aluminum nitride, complex of silicon substituting for aluminum and titanium substituting for aluminum, charge -1, spin 3/2, about C1 symmetry, nucleus: N with 4 Al at 1.85 to 1.91 Å, 3.51 Å from the atom with the most spin by DFT-HSE06 → ¹⁴N Fermi contact hyperfine constant 15.2 MHz, ¹⁴N anisotropic hyperfine constant b (A∥ = a + 2b) 0.91 MHz, e²Qq/h (¹⁴N) -0.21 MHz, nuclear quadrupole coupling asymmetry η 0.09, net unpaired spin inside the atomic Voronoi polyhedron 0.080 electrons, s-orbital spin population in the atom's PAW sphere 0.015 electrons
gallium nitride, complex of beryllium substituting for gallium and zinc substituting for gallium, charge -1, spin 1/2, about C1 symmetry, nucleus: N with 1 Be at 1.83 Å and 3 Ga at 1.94 to 1.95 Å, 2.82 Å from the atom with the most spin by DD-PBE0 on HSE06 geometries → ¹⁴N Fermi contact hyperfine constant 11.1 MHz, ¹⁴N anisotropic hyperfine constant b (A∥ = a + 2b) 4.19 MHz, e²Qq/h (¹⁴N) -0.63 MHz, net unpaired spin inside the atomic Voronoi polyhedron 0.080 electrons
h-boron nitride (#194), complex of magnesium substituting for boron and the nitrogen vacancy, at the measured lattice, charge -1, spin 1/2, about Cs symmetry, nucleus: N with 3 B at 1.44 to 1.45 Å, 3.48 Å from the atom with the most spin, mean of 2 alike by PBEsol on HSE06 geometries → ¹⁴N Fermi contact hyperfine constant 2.38 MHz, ¹⁴N anisotropic hyperfine constant b (A∥ = a + 2b) 0.55 MHz, e²Qq/h (¹⁴N) 0.10 MHz, net unpaired spin inside the atomic Voronoi polyhedron 0.015 electrons